Calculated properties

At the LDA level, MgSc7 in P-6m2 shows a DOS within ~0.2 eV of E$_{F}$ of 1.893 states/eV per atom.

At the LDA level, ordered W$_{0.5}$Mo$_{0.5}$ in Cmmm (+1% biaxial strain in the (001) plane) (remark: doubtful: the k-mesh, or the interpolation on it, may be too coarse) shows a DOS within ~0.2 eV of E$_{F}$ of 0.550 states/eV per atom.

According to PBE+D3(BJ), ordered Sn$_{0.5}$Ge$_{0.25}$Si$_{0.25}$ in Pmm2 (remark: doubtful) has a DOS within ~0.2 eV of E$_{F}$ of 0.068 states/eV per atom.

At the LDA (VWN) level, Ir2N in P63/mmc shows a DOS within ~0.2 eV of E$_{F}$ of 0.935 states/eV per atom.

According to r2SCAN, SnGe$_{4}$Pb in P3m1 has a DOS within ~0.2 eV of E$_{F}$ of 0.095 states/eV per atom.

According to PBE, SrNi$_{5}$ in P6/mmm (on the lattice of LaNi5) has a DOS within ~0.2 eV of E$_{F}$ of 1.177 states/eV per atom, a spin polarisation of the electronic states near the Fermi level of -48.10 % and a largest local spin magnetic moment μ$_{spin}$ of 0.484 μ_B.

According to PBEsol, ReCuZnAl in P4mm (at 8 GPa) has a DOS within ~0.2 eV of E$_{F}$ of 0.726 states/eV per atom and a Fermi-surface average of v$_{F}$ of 4.300 10⁵ m/s.

At the PBEsol level, Co$_{4}$HfTaSi$_{4}$ in Cmmm shows a DOS within ~0.2 eV of E$_{F}$ of 0.486 states/eV per atom.

According to PBE, CuZnSSe in P3m1 (+2% biaxial strain in the (10-10) plane) has a DOS within ~0.2 eV of E$_{F}$ of 0.496 states/eV per atom, a Fermi-surface average of v$_{F}$ of 3.738 10⁵ m/s, a strain energy per atom of 4.845 meV per atom and a ⟨σ$_{∥}$⟩ (tension positive) of 1.966 GPa.

According to LDA, ordered Al$_{0.5}$Ga$_{0.5}$ in P4/mmm (at 2 GPa) has a DOS within ~0.2 eV of E$_{F}$ of 0.361 states/eV per atom and a Fermi-surface average of v$_{F}$ of 15.22 10⁵ m/s.

According to r2SCAN+rVV10, Ag3Au3Sn2 in P-6m2 has a DOS within ~0.2 eV of E$_{F}$ of 0.242 states/eV per atom.

At the PBE level, purple gold (AuAl$_{2}$) shows a DOS within ~0.2 eV of E$_{F}$ of 0.301 states/eV per atom, a Fermi-surface average of v$_{F}$ of 10.95 10⁵ m/s, a Hill shear modulus of 40.29 GPa, a Hill Young's modulus E$_{H}$ of 107.4 GPa, an elastic constant C$_{11}$ of 144.7 GPa and an elastic constant C$_{12}$ of 88.78 GPa.

According to LDA, Fe2SSe in P-6m2 (at 4 GPa) has a DOS within ~0.2 eV of E$_{F}$ of 0.929 states/eV per atom and a Fermi-surface average of v$_{F}$ of 2.718 10⁵ m/s.

According to PBE, NbWMoNi in F-43m has a DOS within ~0.2 eV of E$_{F}$ of 1.226 states/eV per atom and a Fermi-surface average of v$_{F}$ of 2.589 10⁵ m/s.

According to LDA, FeMn$_{2}$Sn in Fm$\bar{3}$m has a DOS within ~0.2 eV of E$_{F}$ of 0.785 states/eV per atom, a Fermi-surface average of v$_{F}$ of 2.653 10⁵ m/s, a spin polarisation of the electronic states near the Fermi level of -6.16 % and a largest local spin magnetic moment μ$_{spin}$ of 2.653 μ_B.

At the PBE level, isoferroplatinum (Pt$_{3}$Fe) (remark: not the ground state) shows a DOS within ~0.2 eV of E$_{F}$ of 1.085 states/eV per atom, a Fermi-surface average of v$_{F}$ of 3.278 10⁵ m/s, a spin polarisation of the electronic states near the Fermi level of -35.97 % and a largest local spin magnetic moment μ$_{spin}$ of 3.229 μ_B. Experimentally, Pt3Fe (Pm-3m) has an ordered moment of 3.3 μB (Cu3Au type, for Fe, atomically ordered, neutron diffraction).